DFT results

compound & symmetry & case & theory & remark & result \\
\hline
Ni2TiTaSr2As4 & C222 & - & DFT (PBEsol) & - & computed band gap 0.0 eV \\
BiPd14Zr & P4/mmm & N_i[0], 32 atoms/cell & DFT (r2SCAN) & - & density of states within about 0.4 eV of the Fermi level 0.825 states/eV per atom \\
Hg8Cd2S5Se5 & P1 & Cl_Se (site 2 of 5), 1/10 substitution & DFT (r2SCAN) & - & lattice constant a 4.289 Å; lattice constant b 8.623 Å; lattice constant c 15.41 Å; mean distance from the doped site to its 4 nearest neighbours 2.900 Å; change in volume per atom 1.080 % \\
CaMg4Ag2 & P42/mnm & neutral Ca vacancy, 28-atom cell & DFT (r2SCAN) & - & density of states within about 0.4 eV of the Fermi level 0.384 states/eV per atom \\
In2MgSr2 & P4/mbm & Zn_In, 1/12 substitution & AM05 & doubtful & density of states within about 0.4 eV of the Fermi level 0.795 states/eV per atom \\
InBiSb & P63/mmc & - & DFT-LDA & doubtful: it includes the strain energy of another functional's geometry & energy of mixing from InBi2 and InSb2 in the P6/mmm structure 1.594 meV/atom \\
SnSi7C2Ge6 & Imm2 & neutral Sn-on-Si antisite (next to 2 C and 2 Ge), 32-atom cell, from the pure elements & hybrid DFT (HSE06) & doubtful: it includes the strain energy of another functional's geometry & formation energy -0.7 eV \\
CsNaPo & P4/nmm & (100) surface, 8.0 Å film & DFT-LDA & - & ionization potential 3.7 eV \\
Ni4MgP2 & P42/mnm & Al_Mg, 1/4 substitution & PBEsol+DMFT & - & largest lasting moment of a d shell in the paramagnet 0.050 μB; largest instantaneous moment of a d shell 0.987 μB \\
KBr3 & R-3m & (11-20) surface plane, 10.6 Å thick & PBEsol+D3(BJ) & - & electron affinity 4.2 eV \\
K4OBr2 & I4/mmm & (100) surface plane, 12.8 Å thick & hybrid DFT (HSE06) & - & surface energy 0.2 J/m² \\
Al3Ni9C & P4/mmm & Pb_Al (site 1 of 2), 16.7% Pb substitution & HISS & doubtful: the average over energy may be far from the value at the Fermi level itself, and can even change the other way & density of states within about 0.4 eV of the Fermi level 0.323 states/eV per atom \\
InGa4AlN3As3 & P3 & - & PET-OMAD-S (machine-learned potential) & - & longitudinal speed of sound in a polycrystal 5.150 km/s; transverse speed of sound in a polycrystal 2.642 km/s; elastic Debye temperature 341.8 K \\
Cu3Ag4 & R3m & - & DFT (PBEsol) & - & density of states within about 0.4 eV of the Fermi level 0.269 states/eV per atom \\
MgZn2InGaO6 & Pm & - & MACE-MPA-0+D3(BJ) (machine-learned potential) & - & bulk modulus 139 GPa \\
SnCaSr & F-43m & (110) surface plane, 10.9 Å thick & hybrid DFT (HSE06) & - & computed smallest direct gap 1.017 eV \\